Computed values

At the r²SCAN+rVV10 level, Au3HfTe4 (space group P-43m) shows a D(EF) with spin-orbit interaction of 0.43 per eV per atom.